Computed values

cobalt [P63/mmc, No. 194] (strained along the (10-10) plane normal, no lateral cell relaxation) was studied in PBEsol, where its distance between the Co-Co neighbours that the load stretches most (at 0% tensile strain) equals 2.457 Å, its distance between the Co-Co neighbours that the load stretches most (at 1.2% tensile strain) equals 2.479 Å, its distance between the Co-Co neighbours that the load stretches most (at 3% tensile strain) equals 2.513 Å, its distance between the Co-Co neighbours that the load stretches most (at 6% tensile strain) equals 2.569 Å, its distance between the Co-Co neighbours that the load stretches most (at 9% tensile strain) equals 2.625 Å and its distance between the Co-Co neighbours that the load stretches most (at 12% tensile strain) equals 2.682 Å.

cobalt aluminide [Pm-3m, No. 221] ((112)[-1-11] shear loading, all other σij = 0) was studied in r²SCAN, where its distance between the Co-Co neighbours that the load stretches most (at 0% shear strain) equals 2.820 Å, its distance between the Co-Co neighbours that the load stretches most (at 1.4% shear strain) equals 2.841 Å, its distance between the Co-Co neighbours that the load stretches most (at 3.5% shear strain) equals 2.876 Å, its distance between the Co-Co neighbours that the load stretches most (at 7% shear strain) equals 2.936 Å, its distance between the Co-Co neighbours that the load stretches most (at 10.5% shear strain) equals 2.999 Å and its distance between the Co-Co neighbours that the load stretches most (at 14% shear strain) equals 3.064 Å.